Computed values

Within revPBE, AlGaMn$_{4}$B$_{4}$ (C2/m) is found to have a magnetic moment per atom of 0.17 μB per atom.
Within r²SCAN, AlGa$_{3}$B$_{2}$N$_{6}$ (Cm) (pressure: 2.5 GPa) is found to have a lattice constant a of 11.08 Å, a b lattice parameter of 2.972 Å, a lattice parameter c of 6.979 Å, a density ρ of 5.117 g/cm³, a mean nearest-neighbour distance of 1.695 Å and a minimum distance from Al to its nearest neighbors of 1.781 Å.
fluorite-type LuH$_{2}$ (biaxially strained by -2% in the (001) plane) was studied in r²SCAN (remark: doubtful), where its frequency of the lowest Γ-point optical mode (negative values denote imaginary frequencies) equals 965.3 1/cm.
Within GGA-PBE, Ni$_{2}$YB$_{2}$C (I4/mmm) (biaxially strained by +2% in the (001) plane, cell otherwise fixed) is found to have a D(E) averaged from about 0.2 eV below to about 0.2 eV above E$_{F}$ of 0.493 states/eV per atom, an elastic strain energy of 10.43 meV/atom and a mean in-plane stress σ$_{∥}$ (positive = tensile) of 7.417 GPa.
Within SevenNet-0 (machine-learned potential), Ca2LaTaO6 (Pmm2) is found to have a heat of formation of -2.98 eV per atom.
W$_{2}$CsN$_{6}$ (Fd-3m) (pressure: 7.5 GPa) was studied in PW91, where its D(E) averaged from about 0.4 eV below to about 0.4 eV above E$_{F}$ equals 0.944 states/eV per atom.
SnTiS$_{4}$ (P3m1) (pressure: 1.5 GPa) was studied in LDA (remark: doubtful: the gap is so narrow that the bands may be crossed or inverted), where its theoretical smallest valence-to-conduction band gap at the same k-point equals 0.341 eV.
Within PET-MAD-S 1.6 (machine-learned potential), Al$_{2}$Ga$_{4}$InYN$_{8}$ (Pm) (-2.4% [100] uniaxial strain) is found to have an elastic strain energy of 5.216 meV/atom and a uniaxial normal stress (compression negative) of -5.530 GPa.
Mo$_{2}$W$_{2}$SeS$_{7}$ (Cm) (biaxially strained by +2% in the (100) plane) was studied in GFN1-xTB (tight binding), where its theoretical smallest valence-to-conduction band gap at the same k-point equals 0.745 eV.
FeCoMnNi (Pmmm) was studied in vdW-DF-cx (remark: not the ground state), where its magnetic moment per atom equals 1.03 μB per atom. In experiments on FeCoMnNi (fcc, Fm-3m), the saturation moment per atom is 0.19 μB (as-cast, not at 0 K).
Within GGA-PBE, LuSe (F-43m) (remark: doubtful: it includes the strain energy of another functional's geometry) is found to have a ΔE relative to the B1 phase of 343.8 meV/atom.
Ta2HfSi6 (C222) (on the lattice of Ta2VSi6) was studied in GGA-PBE, where its theoretical VBM–CBM gap equals 0.00 eV.
Ni$_{2}$RuSi (Fm-3m) (same cell size and shape as RuNi$_{2}$Ge) was studied in PBE+rVV10L, where its D(E) averaged from about 0.2 eV below to about 0.2 eV above E$_{F}$ equals 1.295 states/eV per atom, its average Fermi velocity equals 1.655 10⁵ m/s and its largest on-site spin moment equals 0.001 Bohr magnetons.
A two-dimensional crystal of VTaS$_{2}$Se$_{2}$ was studied in GGA-PBEsol, where its work function φ equals 5.08 eV.
Bi2Sb2Se3Te3 (Cm) was studied in PET-MAD-S 1.6+D3(BJ) (machine-learned potential), where its heat of formation equals -0.26 eV per atom.
PtMnHf (P-62c) was studied in GGA-PBE, where its volume per atom equals 17.4 A^3/atom.